Calculated properties

Electrons in Bi3SeS3 [P21/m] was studied in r2SCAN + SOC (remark: The undoped crystal's own electrons and holes change the coefficient by 10 μV/K or more up to 10²¹ per cm³ at 300 K, up to 10²¹ at 600 K and up to 10²¹ at 900 K, and the second set's often at heavier doping and lower temperature too. Those values, of which some even have their sign reversed, hang on the overlap, and on giving electrons and holes the same relaxation time. r2SCAN can close a real gap. HSE06 gives these bands no gap), where its thermopower S with 1e+18 carriers/cm³ at 600 K equals -7 μV K⁻¹, its thermopower S with 1e+19 carriers/cm³ at 600 K equals -7 μV K⁻¹, its thermopower S with 1e+20 carriers/cm³ at 600 K equals -6 μV K⁻¹ and its thermopower S with 1e+21 carriers/cm³ at 600 K equals -1 μV K⁻¹.
Electron carriers in In2(C2O4)(SeO3)2·4H2O [P-1, no. 2] was studied in r2SCAN + SOC (remark: The electrons are so heavy that they may hop rather than move in bands, which the calculation assumes), where its thermopower S with 1e+18 carriers/cm³ at 600 K equals -738 μV K⁻¹, its thermopower S with 1e+19 carriers/cm³ at 600 K equals -539 μV K⁻¹, its thermopower S with 1e+20 carriers/cm³ at 600 K equals -340 μV K⁻¹ and its thermopower S with 1e+21 carriers/cm³ at 600 K equals -135 μV K⁻¹.
Electron carriers in Zn2SiS4 [I-42m, no. 121] was studied in HSE06 + SOC, where its thermopower S with 1e+18 carriers/cm³ at 600 K equals -462 μV K⁻¹, its thermopower S with 1e+19 carriers/cm³ at 600 K equals -268 μV K⁻¹, its thermopower S with 1e+20 carriers/cm³ at 600 K equals -122 μV K⁻¹ and its thermopower S with 1e+21 carriers/cm³ at 600 K equals -85 μV K⁻¹.
Within r2SCAN + SOC, electron carriers in Sc2VO4(AsO4) [I-4m2, no. 119] is found to have a thermopower S with 1e+18 carriers/cm³ at 600 K of -671 μV K⁻¹, a thermopower S with 1e+19 carriers/cm³ at 600 K of -473 μV K⁻¹, a thermopower S with 1e+20 carriers/cm³ at 600 K of -279 μV K⁻¹ and a thermopower S with 1e+21 carriers/cm³ at 600 K of -116 μV K⁻¹.
P-type conduction in Ca2TiSnSi2O10 [P-1, no. 2] was studied in HSE06 + SOC, where its thermopower S with 1e+18 carriers/cm³ at 600 K equals 796 μV K⁻¹, its thermopower S with 1e+19 carriers/cm³ at 600 K equals 597 μV K⁻¹, its thermopower S with 1e+20 carriers/cm³ at 600 K equals 399 μV K⁻¹ and its thermopower S with 1e+21 carriers/cm³ at 600 K equals 199 μV K⁻¹.
Holes in Ag2CuTaTe4 [P-42m] was studied in r2SCAN + SOC, where its thermopower S with 1e+18 carriers/cm³ at 600 K equals 560 μV K⁻¹, its thermopower S with 1e+19 carriers/cm³ at 600 K equals 365 μV K⁻¹, its thermopower S with 1e+20 carriers/cm³ at 600 K equals 192 μV K⁻¹ and its thermopower S with 1e+21 carriers/cm³ at 600 K equals 76 μV K⁻¹.
Within r2SCAN + SOC, p-type conduction in ZrBr [R-3m, no. 166] (remark: The undoped crystal's own electrons and holes change the coefficient by 10 μV/K or more up to 10²⁰ per cm³ at 300 K, up to 10²⁰ at 600 K and up to 10²⁰ at 900 K, and the second set's often at heavier doping and lower temperature too. Those values, of which some even have their sign reversed, hang on the gap, and on giving electrons and holes the same relaxation time. r2SCAN usually makes a gap too narrow. HSE06 gives these bands a gap of 0.14 eV) is found to have a thermopower S with 1e+18 carriers/cm³ at 600 K of -11 μV K⁻¹, a thermopower S with 1e+19 carriers/cm³ at 600 K of -8 μV K⁻¹, a thermopower S with 1e+20 carriers/cm³ at 600 K of 16 μV K⁻¹ and a thermopower S with 1e+21 carriers/cm³ at 600 K of 31 μV K⁻¹.
Within r2SCAN + SOC, electrons in BaSr2MgSi2O8 [P-3m1] is found to have a thermopower S with 1e+18 carriers/cm³ at 600 K of -475 μV K⁻¹, a thermopower S with 1e+19 carriers/cm³ at 600 K of -280 μV K⁻¹ and a thermopower S with 1e+20 carriers/cm³ at 600 K of -113 μV K⁻¹.